Simulation summary

| Compound | Case | Theory | Remark | Result |
|---|---|---|---|---|
| Cl substituting for Al at the Σ5 (310)[001] symmetric tilt grain boundary in L12 Al3Sc | substituting on the most open Al site, one solute atom per 1.06 nm² | DFT-r2SCAN | not checked against measurements | segregation energy from a substitutional site in bulk Al3Sc (negative if bound) -1.77 eV |
| S substituting for Sc at the coincidence interface of Al3Sc(111) with O-terminated α-quartz SiO2(0001) | one solute atom per 0.87 nm², matched at 3:4 surface cells, rotated by 30°, SiO2 strained by 1.7% and 1.7% | DFT-PBEsol | not checked against measurements; an idealized interface, with no sites tried inside the SiO2; the partner has distorted; a lower structure may exist; the solute relaxes over 1 Å off that site | segregation energy from a substitutional site in bulk Al3Sc (negative if bound) (most stable site) -2.82 eV |